compound  symmetry  case  theory  result
Fe7Al3  P4/mmm  -  DFT-r2SCAN  formation energy from the elements -0.17 eV atom⁻¹
Fe2AlSi  Pm-3m, no. 221  (110) surface plane  DFT-r2SCAN  γ_surf 1.92 J m⁻²
CuHg2GaTe4  I-4, no. 82  -  DFT-HSE06  calculated energy band gap 0.55 eV
Mg3WN4  Pmn21, no. 31  wavelength: 589  HSE06 with independent particles, at 589 nm  HSE06 refractive index at 589 nm (for photon energies below the direct gap) 2.23; refractive-index anisotropy Δn at 589 nm from the HSE06 electronic structure (when below the direct energy gap) 0.032
La3Zn4Si4  Immm, no. 71  -  r2SCAN+rVV10  specific surface energy of the easiest face in its most favourable termination 1.15 J m⁻²; electron work function for the energetically most favorable surface orientation and termination 3.67 eV
langasite Ba3Fe3TaSi2O14  -  -  r2SCAN+U  ρ 5.16 g cm⁻³; formation energy ΔEcp relative to the most competing phases -1 meV per atom
verbeekite (PdSe2)  -  interstitial hydrogen atom (H_i)  the study of a defect (r2SCAN, against HSE06's band edges)  energy of formation of the defect with the Fermi energy at the gap centre, in the growth limit that favours it 0.93 eV
Li3V5O8  R-3m, no. 166  -  DFT-r2SCAN  V/N 8.9 Å³/atom
La28Pd11Pt  Cm  -  DFT-r2SCAN  calculated energy band gap 0.00 eV
ScInS2  P63/mmc, no. 194  -  DFT-r2SCAN  ρ 4.13 g cm⁻³; formation energy ΔEcp relative to the most competing phases 42 meV per atom; energy of cohesion 4.59 eV atom⁻¹
Cu2SnBr6  R-3, no. 148  -  r2SCAN+rVV10  ρ 5.01 g cm⁻³; formation energy ΔEcp relative to the most competing phases 13 meV per atom; energy of cohesion 2.86 eV atom⁻¹
In15IrSe16S8  Cm  -  r2SCANh  ρ 4.25 g cm⁻³; formation energy ΔEcp relative to the most competing phases 107 meV per atom